{"formula": "wurtzite gallium(III) nitride", "case": "Ga vacancy paired with a B-for-Ga substitution, charge -1, spin 1, about C1 symmetry, nucleus: Ga with 4 N at 1.92 to 1.99 Å, 3.62 Å from the atom with the most spin", "xc": "HSE", "remark": "the isotropic part lacks core polarization", "Fermi contact term for ⁶⁹Ga [MHz]": -54.0, "⁶⁹Ga anisotropic hyperfine parameter b (A∥ = a + 2b) [MHz]": 0.58}
{"formula": "beta-Ga2O3", "sg": "C2/m", "case": "C on O's site, charge +3, spin 1/2, on the O site with 3 Ga at a mean 1.91 Å, about C1 symmetry, nucleus: Ga with 4 O at 1.79 to 1.94 Å, 2.67 Å from the atom with the most spin", "xc": "r²SCAN on HSE06 geometries", "remark": "this charge is never the stable one; the isotropic part lacks core polarization; in a test radical the isotropic part was over 25% off the all-electron value", "Fermi contact term for ⁶⁹Ga [MHz]": 90.9, "⁶⁹Ga anisotropic hyperfine parameter b (A∥ = a + 2b) [MHz]": 4.93}